With MACE-MPA-0 (machine-learned potential), we obtain for Pb₃Sn₂TiO₉ (Pm) (+1.6% (001) biaxial strain) an energy relative to the unstrained cell of 3.692 meV/atom and a mean in-plane stress, positive in tension of 2.577 GPa.
Calculations on K₃TaNb₂O₉ (Cm) (-2% (100) biaxial strain) with MACE-MPA-0 (machine-learned potential) yield an energy relative to the unstrained cell of 7.544 meV/atom and a mean in-plane stress, positive in tension of -5.058 GPa.